DFT results

[r2SCAN] KCuS [P6_3/mmc], neutral antisite copper on the sulfur sublattice, 24-atom cell (remark: doubtful): M_tot per cell = 0.125 Bohr magnetons, maximum local spin moment = 0.015 Bohr magnetons